First-principles data

With DFT-r2SCAN, we obtain for the (110) surface plane of ordered Sn0.5Ge0.5 in F-43m, No. 216 (hydrogen-terminated film, 6.5 Å thick) (remark: doubtful: it includes the strain energy of another functional's geometry) a surface energy relative to the bulk and H2 molecules of 0.440 J/m². Calculations on the (001) surface of diamond-cubic Ge in Fd-3m (8.5 Å film, hydrogen-capped) with SevenNet-l3i5 (machine-learned potential) yield a surface energy relative to the bulk and H2 molecules of 0.703 J/m². With DFT-PBEsol, we obtain for the (110) surface plane of diamond (carbon) (hydrogen-terminated film, 3.8 Å thick) a surface energy relative to the bulk and H2 molecules of -0.814 J/m². With PET-OMAD-S (machine-learned potential), we obtain for the (100) surface plane of Ge2Si in C2/m, No. 12 (hydrogen-terminated film, 6.0 Å thick) a surface energy relative to the bulk and H2 molecules of 0.229 J/m². Calculations on the (10-10) surface plane of 4H-silicon carbide (hydrogen-terminated film, 5.3 Å thick) with PBE+D4 (remark: doubtful: it includes the strain energy of another functional's geometry) yield a surface energy relative to the bulk and H2 molecules of 0.223 J/m². Calculations on the (0001) surface of SiSn in P-6m2 (7.0 Å film, hydrogen-capped) with DFT-PBE yield a surface energy relative to the bulk and H2 molecules of 0.408 J/m². Calculations on the (110) surface plane of zinc-blende Si0.5Ge0.5 (hydrogen-terminated film, 7.8 Å thick) with DFT-PBE yield a surface energy relative to the bulk and H2 molecules of 0.233 J/m². With DFT-PBE, we obtain for the (111) surface plane of diamond cubic silicon in Fd-3m, No. 227 (hydrogen-terminated film, 12.6 Å thick) a surface energy relative to the bulk and H2 molecules of 0.115 J/m². Calculations on the (11-20) surface plane of ordered Ge0.75Si0.25 in P3m1, No. 156 (hydrogen-terminated film, 7.9 Å thick) with PW91 (remark: doubtful: it includes the strain energy of another functional's geometry) yield a surface energy relative to the bulk and H2 molecules of 0.284 J/m². With DFT (LDA), we obtain for the (11-20) surface plane of Si3Ge2Sn in P3m1, No. 156 (hydrogen-terminated film, 8.0 Å thick) (remark: doubtful: it includes the strain energy of another functional's geometry) a surface energy relative to the bulk and H2 molecules of 0.029 J/m². Calculations on the (11-20) surface plane of ordered Sn0.25Si0.25Ge0.5 in R3m, No. 160 (hydrogen-terminated film, 4.1 Å thick) with DFT-PBEsol yield a surface energy relative to the bulk and H2 molecules of 0.274 J/m². With DFT-PBEsol, we obtain for the (010) surface of SnSi2Ge3 in Cm (6.1 Å film, hydrogen-capped) a surface energy relative to the bulk and H2 molecules of 0.292 J/m².